Crystal & Space group & Case & Method & Remark & Result \\
\hline
MoPdNi$_2$Ge$_2$ (molybdenum palladium nickel germanide) & P4mm, tetragonal & - & PBEsol+SOC & - & density of states within about 0.2 eV of the Fermi level 0.846 states/eV per atom \\
TiGeO$_4$ & Cmmm, orthorhombic & +0.75% uniaxial strain along [001] & r2SCAN & - & longest distance from O to its first shell of neighbours 1.986 Å; mean transverse strain -0.242 % \\
LaSc$_5$O$_9$ (lanthanum scandium oxide) & Cm, monoclinic & - & PBEsol & - & volume 12 Å³/atom \\
Cu$_2$SnTe$_3$ (copper tin telluride) & Imm2, orthorhombic & +1.6% biaxial strain in the (001) plane, other dimensions held & HSE06 & doubtful & computed smallest direct gap 0.231 eV \\
Ca2BN2I & R-3m & - & PBEsol & - & lowest optical phonon at the zone centre (negative if imaginary) 73.71 cm⁻¹; mean lattice thermal conductivity at 300 K 5.354 W/(m K); lattice thermal conductivity across the c axis at 300 K 6.577 W/(m K); lattice thermal conductivity along the c axis at 300 K 2.908 W/(m K); mean lattice thermal conductivity at 300 K with a single isotope of each element 5.410 W/(m K) \\
Hf-Ta-In compound HfTaIn$_4$ & P4/mmm, tetragonal & -1% biaxial strain in the (001) plane & r2SCAN & without LO-TO splitting & highest zone-center phonon frequency 169 cm-1 \\
Zr-Pt-Co-Al compound ZrPtCoAl & F$\bar{4}$3m, cubic & - & r2SCAN & not the ground state & lowest optical phonon at the zone centre (negative if imaginary) 145.6 cm⁻¹ \\
W-Pd compound WPd$_4$ & I4/m, tetragonal & - & LDA & - & density of states within about 0.2 eV of the Fermi level 0.734 states/eV per atom \\
InAlPSb & Pmm2 & at 2 GPa & PBEsol & - & volume 26 Å³/atom \\
TaPtSe3Te & Cm & -2.4% biaxial strain in the (100) plane & r2SCAN+D3(BJ) & - & energy relative to the unstrained cell 11.23 meV/atom; mean in-plane stress, positive in tension -3.269 GPa \\
GaSb (gallium antimonide) & - & - & LDA & - & volume 28 Å³/atom \\
TiMoSe2Te2 & P-6m2 & - & rev-vdW-DF2 & - & computed band gap 0.0 eV \\
Nb-Mo compound Nb$_5$Mo$_3$ & P4/mmm, tetragonal & at 1.5 GPa & PBEsol & - & volume 16 Å³/atom \\
ScNbS$_4$ (scandium niobium sulfide) & C2/m, monoclinic & - & PBEsol & without LO-TO splitting & highest zone-center phonon frequency 454 cm-1 \\
ordered Ga$_{0.5}$Al$_{0.5}$N & Pmc2$_1$, orthorhombic & -3% biaxial strain in the (001) plane & r2SCAN & - & lattice constant a 3.053 Å; lattice constant b 5.279 Å; lattice constant c 5.170 Å; density 4.972 g/cm³; mean distance to the nearest neighbour 1.869 Å; shortest distance from N to its first shell of neighbours 1.853 Å \\
Ir-Pt-Sn compound IrPtSn$_4$ & P4/mmm, tetragonal & -0.8% biaxial strain in the (001) plane & r2SCAN & - & volume 22 Å³/atom \\
Ge3Sn5 & R3m & - & mTASK & - & density of states within about 0.2 eV of the Fermi level 0.075 states/eV per atom \\
W$_3$TiN$_4$ (tungsten titanium nitride) & Pm, monoclinic & - & AM05 & - & computed band gap 0.0 eV \\
Mg$_6$TiO$_8$ (magnesium titanium oxide) & Fm$\bar{3}$m, cubic & - & HSE06 & - & computed band gap 5.5 eV \\
ordered Si$_{1.5}$Ge$_{0.5}$C$_3$ & Cm, monoclinic & +1.5% biaxial strain in the (100) plane & PBEsol & - & lowest optical phonon at the zone centre (negative if imaginary) 141.0 cm⁻¹ \\
Ba-Mg-Ag-Al compound BaMgAg$_2$Al$_2$ & P$\bar{3}$m1, trigonal & - & r2SCAN+SOC & - & density of states within about 0.2 eV of the Fermi level 0.419 states/eV per atom \\
Sr-Ni-Cu-Zn compound SrNiCuZn & R3m, rhombohedral & - & PBEsol & - & volume 19 Å³/atom \\
CaMg2Zn3 & P4/mmm & - & optPBE-vdW & without LO-TO splitting & highest zone-center phonon frequency 224 cm-1 \\
orthorhombic antimony selenide & Pnma, orthorhombic & - & r2SCAN+rVV10 & - & lowest optical phonon at the zone centre (negative if imaginary) 17.95 cm⁻¹ \\
LiYTe2 & I41/amd & - & AM05 & - & formation energy -1.3 eV/atom \\
Ti2VMoN2 & Imm2 & -3% uniaxial strain along [001], other dimensions held & r2SCAN & - & lowest optical phonon at the zone centre (negative if imaginary) 170.8 cm⁻¹ \\
In3Pt2 & C2/m & - & vdW-DF2 & - & density of states within about 0.4 eV of the Fermi level 0.265 states/eV per atom \\
Ca-Mg-Pt compound CaMg$_2$Pt$_2$ & I4/mmm, tetragonal & on the lattice of CaMg2Au2 & r2SCAN & - & phonon-limited resistivity at 300 K 9 μΩ cm \\
In$_2$AlP$_2$As & I$\bar{4}$m2, tetragonal & +0.8% biaxial strain in the (001) plane & r2SCAN & - & strain normal to the (001) plane -0.867 % \\
KTlAgTaSe4 & I222 & - & PET-OMAD-S+D3(BJ) (machine-learned potential) & - & formation energy -0.6 eV/atom \\
ordered EuCuSi$_{0.5}$Ge$_{0.5}$ & P$\bar{6}$m2, hexagonal & - & HSE06 & doubtful: it relaxed to a cell whose proportions differ from the given one's by over 8% & transverse speed of sound in a polycrystal 2.107 km/s; elastic Debye temperature 247.7 K \\
TlYTe$_2$ (thallium yttrium telluride) & R3m, rhombohedral & - & HSE06 & - & formation energy -1.2 eV/atom \\